Calculated properties

V4GaIn3O16 (C2, No. 5) by SCAN+rVV10 (remark: doubtful: it includes the strain energy of another functional's geometry) -> alloy formation enthalpy from the P2/c parent compounds InVO4 and GaVO4 12.59 meV atom⁻¹
Cd4IBr7 (Pm, No. 6) by r²SCAN+D3(BJ) -> V/N 30 A^3/atom
AlCuCa (I4/mmm, No. 139), Al(i)⁰, 30-atom cell, from the pure elements by HSE06 hybrid DFT (remark: doubtful: it includes the strain energy of another functional's geometry) -> defect formation energy 1.1 eV
lithium metathioborate (I-42d, No. 122) by HSE06 hybrid DFT -> average electron effective mass 0.40 m_0
Ti4C3S (P63/mmc, No. 194) by SevenNet-l3i5 (machine-learned potential) -> formation energy from the elements -1.1 eV/atom
CuRuMo2 (110) surface (P4mm, No. 99), 6.7 Å film by MACE-MPA-0 (machine-learned potential) -> γ_surf 2.0 J/m^2
Sn2AuPdLa (P21/m, No. 11) by DFT (PBEsol) -> calculated band-gap energy 0.0 eV
Be4NaAs3 (R-3m, No. 166), V(As)⁰ (8-fold site), 32-atom cell, from the pure elements by PBEsol+D3(BJ) (remark: doubtful: it includes the strain energy of another functional's geometry) -> defect formation energy 2.5 eV
BaPd3Ga4 (P4/mmm), neutral Ba vacancy, 32-atom cell by optB88-vdW -> average DOS within approximately ±0.4 eV of the Fermi level 0.477 states/eV per atom
Y8Ca (I4/mmm, No. 139), V(Y)⁰ (next to 2 Ca and 10 Y), 27-atom cell, Y-rich by r²SCAN+D3(BJ) -> defect formation energy 1.6 eV
LiH2OCl (Pmma, No. 51), N(O), 1 in 8 by HSE06 hybrid DFT (remark: doubtful) -> calculated max. energy gap near E_F 3.552 eV
ZnNa2SiSe4 (100) surface (I-4, No. 82), 10.0 Å film by DFT-LDA -> VBM depth below vacuum 5.8 eV
NiRh2Ge (Fm-3m, No. 225) by HISS (remark: doubtful: the cells may be in different spin or electronic states, so their differences needn't come from the stated change) -> average DOS within approximately ±0.2 eV of the Fermi level 0.912 states/eV per atom, spin polarization near E_F -85.50 %, maximum atom-resolved spin moment 1.085 Bohr magnetons
CaCoGa4 (Pmma) by PBEsol+DMFT -> max. long-lived d moment (PM state) 0.068 Bohr magnetons, largest instantaneous d-shell moment m_inst 1.351 Bohr magnetons
SnCdSe2 (P-1, No. 2), H(i)⁰, 24-atom cell by SCAN+rVV10 -> calculated energy gap between occupied and unoccupied states 0.000 eV
Zr4C3Si (P63/mmc, No. 194), H(i)⁰, 64-atom cell by r²SCAN+D3(BJ)-ATM (remark: doubtful) -> average DOS within approximately ±0.4 eV of the Fermi level 0.200 states/eV per atom
In2HfCl2Br4 (C2/m) by DFT (PBEsol) (remark: without LO-TO splitting) -> highest optical phonon frequency at Γ 297 1/cm
Ni3PtCo (I4mm, No. 107) by HISS -> calculated band-gap energy 0.0 eV
UReB4 (Cmmm), (010) surface, 13.9 Å film by PET-OMat-S (machine-learned potential) -> γ_surf 2.5 J/m^2
MoTaN (P4/nmm, No. 129), Cd(Ta), 1 in 8 by DFT (PBEsol) -> substitution energy 3.8 eV
A15 niobium-germanium (Pm-3n, No. 223), Mg(Nb), 4.17% Mg by r2SCAN meta-GGA -> lattice parameter along the a axis 5.152 Å, average distance from the dopant site to its 14 nearest neighbors 3.037 Å, per-atom volume change ΔV/V_0 0.240 %
HfZnN2 (I-42d, No. 122), C(N), 1 in 16 by r²SCAN+rVV10 -> M_tot per cell 1 Bohr magnetons, maximum atom-resolved spin moment 0.464 Bohr magnetons
Ruddlesden–Popper Sn2Ba3O7, Cr(Sn), 1 in 4 by r2SCAN meta-GGA (remark: doubtful) -> substitution energy -0.4 eV
Ga4Se3S (Cm, No. 8) by rev-vdW-DF2 -> formation energy from the elements -0.6 eV/atom
L21 GaNi2Sc by DFT-LDA -> average DOS within approximately ±0.4 eV of the Fermi level 0.653 states/eV per atom
La2SbTe3 (P4/nmm, No. 129), P(Te) (site 1 of 3), 4.17% P by DFT-LDA -> average DOS within approximately ±0.4 eV of the Fermi level 0.230 states/eV per atom
AgTi3S6 (R-3, No. 148) by DFT (PBEsol) -> V/N 18 A^3/atom
NiS6F2 (C2/m), Cl substituting for F, 1 in 8 by r²SCAN+rVV10 -> lattice parameter along the a axis 7.810 Å, b 11.51 Å, cell length c 4.049 Å, average distance from the dopant site to its nearest neighbor 2.110 Å, per-atom volume change ΔV/V_0 2.949 %
Li2S (Pnma), (010) surface, 5.6 Å film by DFT (PBEsol) -> EA 2.2 eV
AlSb (P42/mnm) by HISS+SOC -> calculated E_g^dir 1.544 eV [experiment: AlSb (cubic): smallest direct gap = 2.3 eV (4.2 K, at the Γ point)]
Zr5Te4 (I4/m), In substituting for Zr (12-fold site), 1 in 15 by optPBE-vdW (remark: doubtful: it includes the strain energy of another functional's geometry) -> substitution energy 0.9 eV
NiPt5Ge3 (Amm2, No. 38) by HSE06 hybrid DFT -> average DOS within approximately ±0.2 eV of the Fermi level 0.201 states/eV per atom